DFT results

Crystal	System	Theory	Remark	Result
amorphous Ga2O3	substitutional Nb impurity at the Ga site, mean over sites, Fermi level at the valence band's top, against bcc Nb and α-Ga	r2SCAN meta-GGA	the same calculation in HSE06 failed its lab check; a learned potential made the glass	formation energy (charge +2) -5.52 eV; formation energy (charge +1) -3.02 eV; formation energy (charge 0) -0.06 eV; formation energy (charge -1) 3.26 eV
amorphous Ti9.5Nb8.3Ta7.6Bi6.3O68.3	-	r2SCAN+rVV10	a learned potential made the glass	harmonic heat capacity (100 K) 0.163 J/(g K); harmonic heat capacity (150 K) 0.239 J/(g K); harmonic heat capacity (200 K) 0.297 J/(g K); harmonic heat capacity (250 K) 0.341 J/(g K); harmonic heat capacity (300 K) 0.373 J/(g K); harmonic heat capacity (400 K) 0.416 J/(g K)
amorphous GeSbTeS (atomic ratio Ge:Sb:Te:S = 38:13:30:19)	-	r2SCAN+rVV10	a learned potential made the glass	density 5.057 g/cm³; Young's modulus 30.039 GPa; mean coordination 2.937; mean bond length 2.613 Å; formation energy -0.023 eV/atom
amorphous Si68B32 oxide	-	r2SCAN with HSE06's shift	a learned potential made the glass	theoretical Tauc gap 8.263 eV; refractive index at 633 nm 1.460
amorphous Hf20Mg20O60	-	r2SCAN meta-GGA	a learned potential made the glass	static dielectric constant 15.892
amorphous TiO2	W on Ti's site, mean over sites	HSE06 hybrid DFT	this method failed its lab check; a learned potential made the glass	transition level above valence band (+2/+1) 3.41 eV; transition level below conduction band (+2/+1) 0.83 eV; transition level above valence band (+1/0) 3.66 eV; transition level below conduction band (+1/0) 0.59 eV; transition level above valence band (+2/0) 3.53 eV; transition level below conduction band (+2/0) 0.71 eV
amorphous Si35.7Ba2.7O37N24.7	-	r2SCAN+rVV10	a learned potential made the glass	harmonic heat capacity (100 K) 0.201 J/(g K); harmonic heat capacity (150 K) 0.332 J/(g K); harmonic heat capacity (200 K) 0.447 J/(g K); harmonic heat capacity (250 K) 0.548 J/(g K); harmonic heat capacity (300 K) 0.632 J/(g K); harmonic heat capacity (400 K) 0.761 J/(g K)
amorphous Al24.5Ca13.6Si7.3O33.8N20.7	-	r2SCAN+rVV10	a learned potential made the glass	harmonic heat capacity (500 K) 0.935 J/(g K); harmonic heat capacity (600 K) 0.981 J/(g K)
amorphous Si28.3Mg10O51.8N9.9	-	r2SCAN with HSE06's shift	a learned potential made the glass	theoretical Tauc gap 5.874 eV; refractive index at 633 nm 1.606
CoYP glass (atomic ratio Co:Y:P = 71:11:18)	-	r2SCAN meta-GGA	a learned potential made the glass	harmonic heat capacity (500 K) 0.421 J/(g K); harmonic heat capacity (600 K) 0.426 J/(g K)
amorphous Ti16.7Si8La4.3Nb4.3O66.7	-	r2SCAN+rVV10	a learned potential made the glass	electronic dielectric constant 4.32; static dielectric constant 21.1
amorphous GeSe (atomic ratio Ge:Se = 11:89)	-	r2SCAN+rVV10	a learned potential made the glass; this method failed its lab check; its conductivities tend to be low	Allen-Feldman thermal conductivity (600 K) 0.130 W/(m K)
amorphous Ta12.8Hf9Al5.1Zr5.1O67.9	-	r2SCAN+rVV10	a learned potential made the glass; this method failed its lab check; its conductivities tend to be low	Allen-Feldman thermal conductivity (100 K) 0.372 W/(m K); Allen-Feldman thermal conductivity (150 K) 0.519 W/(m K); Allen-Feldman thermal conductivity (200 K) 0.632 W/(m K); Allen-Feldman thermal conductivity (250 K) 0.716 W/(m K); Allen-Feldman thermal conductivity (400 K) 0.860 W/(m K); Allen-Feldman thermal conductivity (500 K) 0.907 W/(m K)
amorphous In24Al13Zn3.7O59.3	-	r2SCAN+rVV10	a learned potential made the glass	electronic dielectric constant 3.84; static dielectric constant 14.2
amorphous Al59Si26Zr15 oxide	-	r2SCAN+rVV10	a learned potential made the glass; this method failed its lab check; its conductivities tend to be low	Allen-Feldman thermal conductivity (100 K) 0.468 W/(m K); Allen-Feldman thermal conductivity (150 K) 0.704 W/(m K); Allen-Feldman thermal conductivity (200 K) 0.881 W/(m K); Allen-Feldman thermal conductivity (250 K) 1.01 W/(m K); Allen-Feldman thermal conductivity (400 K) 1.23 W/(m K); Allen-Feldman thermal conductivity (500 K) 1.31 W/(m K)
amorphous TeO2	interstitial Cl atom, mean over sites	HSE06 hybrid DFT	this method missed its lab check; a learned potential made the glass; only 2 of 6 sites gave a value	vertical level above valence band (charge +1 to 0) 3.19 eV; vertical level below conduction band (charge +1 to 0) 0.70 eV
amorphous Si32.2Zn1.7O66.1	-	r2SCAN+rVV10	a learned potential made the glass; this method failed its lab check; its conductivities tend to be low	Allen-Feldman thermal conductivity (600 K) 1.10 W/(m K)
amorphous W65Si35	-	r2SCAN meta-GGA	a learned potential made the glass; this method failed its lab check	total thermal conductivity at 300 K 4.68 W/(m K); electronic thermal conductivity at 300 K 4.19 W/(m K); vibrational thermal conductivity at 300 K 0.49 W/(m K)
amorphous Ta21.4Al10.1O68.6	-	r2SCAN+rVV10	a learned potential made the glass	mean Born charge (Al) 3.18 e; mean Born charge (O) -2.27 e; mean Born charge (Ta) 5.80 e
amorphous Si31B3.4O62.3N3.3	-	r2SCAN+rVV10	a learned potential made the glass	harmonic heat capacity (100 K) 0.257 J/(g K); harmonic heat capacity (150 K) 0.408 J/(g K); harmonic heat capacity (200 K) 0.537 J/(g K); harmonic heat capacity (250 K) 0.647 J/(g K); harmonic heat capacity (300 K) 0.740 J/(g K); harmonic heat capacity (400 K) 0.885 J/(g K)
amorphous Ti26.1Bi8.7O65.2	-	r2SCAN+rVV10	a learned potential made the glass	mean Born charge (Bi) 4.66 e; mean Born charge (O) -2.74 e; mean Born charge (Ti) 5.30 e
CoZr glass (atomic ratio Co:Zr = 84:16)	-	r2SCAN meta-GGA	a learned potential made the glass; some cells are partly ordered	harmonic heat capacity (100 K) 0.230 J/(g K); harmonic heat capacity (150 K) 0.300 J/(g K); harmonic heat capacity (200 K) 0.334 J/(g K); harmonic heat capacity (250 K) 0.352 J/(g K); harmonic heat capacity (300 K) 0.362 J/(g K); harmonic heat capacity (400 K) 0.373 J/(g K)
amorphous Al2O3	substitutional Zr impurity at the Al site, mean over sites	HSE06 hybrid DFT	this method missed its lab check; a learned potential made the glass; often inside a band	vertical level above valence band (charge +1 to 0) 5.68 eV; vertical level below conduction band (charge +1 to 0) -0.23 eV
amorphous Zr11.7Te21.7O66.7	-	r2SCAN+rVV10	a learned potential made the glass	Cahill-Pohl minimum thermal conductivity at 300 K 0.68 W/(m K); Cahill-Pohl minimum thermal conductivity at high temperature 0.72 W/(m K); longitudinal speed of sound 3.72 km/s; transverse speed of sound 2.11 km/s